First-principles data

orthorhombic TiBr2I (Ama2), neutral titanium-site vacancy (V_Ti), 32-atom host supercell by optB88-vdW => density of states within about 0.4 eV of the Fermi level 0.717 states/eV per atom, spin polarisation near the Fermi level 8.61 %, largest spin moment on one atom 0.351 μB
orthorhombic Cu3FeHf4 (Pmmm), substitutional palladium on the copper site (Pd_Cu) (next to 4 Cu, 2 Fe and 8 Hf), substitution level 1/12 by r²SCAN+SOC (remark: doubtful: the cells may differ in a second way, such as a distortion that only some of them made, so their differences needn't come from the stated change) => density of states within about 0.4 eV of the Fermi level 0.713 states/eV per atom
A15 niobium-germanium, substitutional vanadium on the germanium site, substitution level 1/8 by HSE06 => density of states within about 0.4 eV of the Fermi level 0.802 states/eV per atom
cubic AuMg3N (Pm-3m), neutral gold antisite on the magnesium site (Au_Mg), 40-atom host supercell by MS-B86bl => density of states within about 0.4 eV of the Fermi level 0.308 states/eV per atom
cubic Ru7Hf4Si6 (Im-3m) by LAK => density of states within about 0.4 eV of the Fermi level 0.501 states/eV per atom
Ba4ZnIn2 (I4/mmm), Ga substituting for Zn, 1 in 4 by rev-vdW-DF2 => density of states within about 0.4 eV of the Fermi level 0.910 states/eV per atom
rhombohedral Al4CoIr2La (R-3m), substitutional iron on the iridium site (Fe_Ir), substitution level 1/8 by HSE06 => density of states within about 0.4 eV of the Fermi level 0.322 states/eV per atom
hexagonal GaRhMg2 (P63/mmc), substitutional aluminum on the gallium site (Al_Ga), substitution level 1/8 by GGA-PBEsol => density of states within about 0.4 eV of the Fermi level 0.517 states/eV per atom
trigonal Al3Au2Y3 (P31m) by HSE12s => density of states within about 0.4 eV of the Fermi level 0.514 states/eV per atom
monoclinic AlIn2Mn3 (P2/m) by BEEF-vdW => density of states within about 0.4 eV of the Fermi level 0.743 states/eV per atom, spin polarisation near the Fermi level -33.26 %, largest spin moment on one atom 3.210 μB
EuGe2-type barium disilicide, substitutional sodium on the barium site (Na_Ba), 5.56% Na-doped by HSE06 => density of states within about 0.4 eV of the Fermi level 0.208 states/eV per atom
tetragonal Sn7Rh5 (I4mm), neutral rhodium-site vacancy (V_Rh) (10-fold site), 36-atom host supercell by HISS => density of states within about 0.4 eV of the Fermi level 0.291 states/eV per atom
Ta2CrFe (Fm-3m) by r²SCAN => density of states within about 0.4 eV of the Fermi level 0.535 states/eV per atom
trigonal In3AgLa2 (P3m1), neutral lanthanum-site vacancy (V_La) (site 2 of 2), 36-atom host supercell by HSE12s => density of states within about 0.4 eV of the Fermi level 0.454 states/eV per atom
D019 SnNi3, substitutional tantalum on the nickel site (Ta_Ni), substitution level 1/18 by r²SCAN => density of states within about 0.4 eV of the Fermi level 0.720 states/eV per atom
Mn3Fe4Co (C2/m) by GGA-PBEsol => density of states within about 0.4 eV of the Fermi level 1.213 states/eV per atom, spin polarisation near the Fermi level 33.98 %, largest spin moment on one atom 2.338 μB
orthorhombic Cr2C (dichromium carbide) (Fddd) by r²SCAN => density of states within about 0.4 eV of the Fermi level 0.740 states/eV per atom
trigonal AgTi3S6 (P-31c), neutral silver antisite on the titanium site (Ag_Ti) (site 1 of 2), 40-atom host supercell by GGA-PBEsol => density of states within about 0.4 eV of the Fermi level 0.424 states/eV per atom
orthorhombic Cu2NiCo2Ru3 (C222) by r²SCAN => density of states within about 0.4 eV of the Fermi level 0.992 states/eV per atom, spin polarisation near the Fermi level -16.36 %, largest spin moment on one atom 1.841 μB
triclinic Cu3Au2Pt2 (P-1), substitutional zinc on the gold site (Zn_Au), substitution level 1/8 by LDA => density of states within about 0.4 eV of the Fermi level 0.419 states/eV per atom
monoclinic HgSn2PbTe4 (P2/m), substitutional indium on the tin site (In_Sn) (site 2 of 2), 25% In-doped by optPBE-vdW => density of states within about 0.4 eV of the Fermi level 0.402 states/eV per atom
YSc4 (I4/mmm) by vdW-DF3-opt1 (remark: doubtful: the result may owe much to the strain of another method's geometry) => density of states within about 0.4 eV of the Fermi level 1.894 states/eV per atom
rhombohedral As8Se3 (R-3m) by LDA => density of states within about 0.4 eV of the Fermi level 0.120 states/eV per atom
monoclinic SnInAu (Cm), substitutional zinc on the indium site (Zn_In) (site 2 of 4), substitution level 1/12 by LDA => density of states within about 0.4 eV of the Fermi level 0.370 states/eV per atom
orthorhombic Ni2Pd4Ge2Si (Amm2) by optB86b-vdW => density of states within about 0.4 eV of the Fermi level 0.284 states/eV per atom
orthorhombic W4NbTiN6 (Pmm2) by GGA-PBEsol => density of states within about 0.4 eV of the Fermi level 0.416 states/eV per atom
orthorhombic FeMn3Ce2Ge4 (C222) by GGA-PBEsol (remark: doubtful) => density of states within about 0.4 eV of the Fermi level 2.188 states/eV per atom, spin polarisation near the Fermi level -10.31 %
orthorhombic Ni3Pt (Cmmm), substitutional aluminum on the platinum site (Al_Pt), substitution level 1/8 by GGA-PBEsol => density of states within about 0.4 eV of the Fermi level 1.451 states/eV per atom, spin polarisation near the Fermi level -50.17 %, net spin moment of the cell 16.62 μB, largest spin moment on one atom 0.732 μB
TiFeSi (P-62m) by HSEsol => density of states within about 0.4 eV of the Fermi level 0.396 states/eV per atom, spin polarisation near the Fermi level -34.04 %, largest spin moment on one atom 2.530 μB
monoclinic Zn3Au2Y2 (C2/m) by HSE06 => density of states within about 0.4 eV of the Fermi level 0.443 states/eV per atom
hexagonal CuYbSb (P63/mmc), neutral copper-site vacancy (V_Cu), 24-atom host supercell by MVS (remark: doubtful) => density of states within about 0.4 eV of the Fermi level 0.174 states/eV per atom
monoclinic Zn2Rh2NbHf7 (Cm), two dopants in close proximity by GAM => density of states within about 0.4 eV of the Fermi level 0.671 states/eV per atom